Computed values

* clean (2×4)-reconstructed (001) surface of InP with mixed dimers, neutral Sb atom on P's site, lateral cell area of 2.77 nm²: r2SCAN+rVV10 (remark: this method missed its lab check) segregation energy from the seventh atomic layer to the top atomic layer (negative if favourable) -0.82 eV, segregation energy from the seventh atomic layer to the third atomic layer (negative if favourable) -0.38 eV, segregation energy from the seventh atomic layer to the fifth atomic layer (negative if favourable) -0.12 eV
* clean GaAs(001)-β2(2×4), neutral P atom on As's site, 2.55 nm² cell: RPBE//r2SCAN+rVV10 (remark: r2SCAN+rVV10 missed its lab check) segregation energy from the seventh atomic layer to the top atomic layer (negative if favourable) 0.33 eV, segregation energy from the seventh atomic layer to the third atomic layer (a fourfold site) (negative if favourable) -0.06 eV, segregation energy from the seventh atomic layer to the third atomic layer (a threefold site next to one anion) (negative if favourable) 0.31 eV, segregation energy from the seventh atomic layer to the fifth atomic layer (negative if favourable) -0.03 eV